First-principles data

At the r2SCAN+rVV10 level, I7Nb3Te in P3m1, no. 156 shows a rate of change of the band gap with pressure of -11.4 meV/GPa, a calculated bandgap volume deformation potential αV of 0.28 eV, a calculated volume deformation potential of the minimum direct band gap of 0.28 eV and a K of 24.3 GPa.
At the r²SCAN level, Ca2N2Pt in I4/mmm, no. 139 shows a rate of change of the band gap with pressure of -13.4 meV/GPa, a calculated bandgap volume deformation potential αV of 1.22 eV, a calculated volume deformation potential of the minimum direct band gap of 0.96 eV, a volume dependence of the magnetic moment, ∂ln m/∂ln V of 0.32 and a K of 90.6 GPa.
According to r2SCAN+rVV10, C22H28F2O9 in C2 has a rate of change of the band gap with pressure of -143 meV/GPa, a calculated bandgap volume deformation potential αV of 1.87 eV, a calculated volume deformation potential of the minimum direct band gap of 1.84 eV and a K of 13.1 GPa.
According to r²SCAN, Co3Cs2S4 in Ibam, no. 72 has a rate of change of the band gap with pressure of -62.2 meV/GPa, a calculated bandgap volume deformation potential αV of 2.10 eV, a calculated volume deformation potential of the minimum direct band gap of 2.22 eV, a volume dependence of the magnetic moment, ∂ln m/∂ln V of 0.30 and a K of 33.7 GPa.
At the r²SCAN level, Ag2O4Sr in I41/a, no. 88 shows a rate of change of the band gap with pressure of 12.2 meV/GPa, a calculated bandgap volume deformation potential αV of -1.20 eV, a calculated volume deformation potential of the minimum direct band gap of -1.72 eV and a K of 98.8 GPa.
According to r²SCAN, AsBSi2 in I-42d, no. 122 has a rate of change of the band gap with pressure of -15.7 meV/GPa, a calculated bandgap volume deformation potential αV of 1.78 eV, a calculated volume deformation potential of the minimum direct band gap of 1.78 eV and a K of 113 GPa.
At the r2SCAN+U level, Ni4O5Zn in C2/m, no. 12 shows a rate of change of the band gap with pressure of 26.6 meV/GPa, a calculated bandgap volume deformation potential αV of -5.54 eV, a calculated volume deformation potential of the minimum direct band gap of -5.69 eV, a volume dependence of the magnetic moment, ∂ln m/∂ln V of 0.10 and a K of 209 GPa.
According to r2SCAN+rVV10, CaSr4Te5 in I4/mmm, no. 139 has a rate of change of the band gap with pressure of -69.8 meV/GPa, a calculated bandgap volume deformation potential αV of 2.61 eV, a calculated volume deformation potential of the minimum direct band gap of 2.53 eV and a K of 37.4 GPa.